Computed values

formula	space group	system	functional	remark	surface energy [J/m2]
orthorhombic MnAu5	Pmmn	(012) surface plane	r²SCAN	-	1.2
Sc2BiTe	Pbcm	(230) surface	r²SCAN	-	0.8
tetragonal Ta4FeGa	P4/mcc	(001) surface plane	r²SCAN	-	2.8
hexagonal Gd2Os3Al	P63/mmc	(10-12) surface plane	r²SCAN	-	1.8
orthorhombic Sc2CoCuSn2	Pmc21	(102) surface plane, spin-paired calculation	GGA-PBEsol	-	1.4
triclinic K2Zn(NH2)4 (potassium amidozincate)	P-1	(110) surface plane	r²SCAN+rVV10	-	0.2
stannite Cu2ZnSiTe4	I-42m	(001) surface plane	r²SCAN	may be polar	0.9
Er6Ni2Sn	Immm	(011) surface, no spin	r²SCAN	-	1.2
trigonal Pt2Au	P-3m1	(10-10) surface plane	r²SCAN	-	1.5
monoclinic Cu2In2TeS3	C2	(001) surface plane	r²SCAN+rVV10	-	0.6
hexagonal LiMgIn	P63/mmc	(10-13) surface plane	r²SCAN	-	0.7
Zr4CuAl	I422	(110) surface	r²SCAN	-	1.9
monoclinic Tl2HfTe3	P21/m	(10-2) surface plane	r²SCAN	-	0.1
La2Ag3Zn	Cm	(001) surface	r²SCAN	-	0.8
tetragonal BaCu4As3	P4/mmm	(103) surface plane	r²SCAN	-	0.6
InAl4Sb5	Imm2	(110) surface	r²SCAN+rVV10	-	0.8
chalcopyrite copper gallium selenide	-	(101) surface plane	r²SCAN	-	0.5
tetragonal La2CoO4	I4/mmm	(102) surface plane	r²SCAN	-	1.0
orthorhombic Ag3PSe4	Pmn21	(120) surface plane	r²SCAN+rVV10	perhaps lowered by a distortion	0.3
TiN (titanium mononitride)	-	(100) surface plane	r²SCAN	-	1.5
MnPt6Cu	Fm-3m	(331) surface	r²SCAN	-	2.0
Sc2GeO5	C2/c	(001) surface	r²SCAN+rVV10	perhaps lowered by a distortion	1.3
CuCdGaS3	Cm	(100) surface	r²SCAN	may be polar	0.6
tetragonal Ga4SnSb2Se	I-42m	(211) surface plane	r²SCAN	-	0.5
hexagonal V2AlB6	P6/mmm	(10-11) surface plane	r²SCAN	-	2.4
orthorhombic Cu2CdIn2Se5	C2221	(011) surface plane	r²SCAN	-	0.4
orthorhombic Ra2Sn	Pnma	(101) surface plane	r²SCAN	may be polar	0.5
cubic ordered GaAs0.75P0.25	P-43m	(310) surface plane	r²SCAN	-	0.9
Sr2Nb2O7	P-1	(101) surface	r²SCAN	-	0.7
PbSn4Te5	I4/mmm	(110) surface	r²SCAN+rVV10	-	0.3
hexagonal Ta2Fe3Ga	P63/mmc	(21-30) surface plane	r²SCAN	-	2.7
orthorhombic Cs2HfO3	Cmcm	(100) surface plane	r²SCAN	-	0.3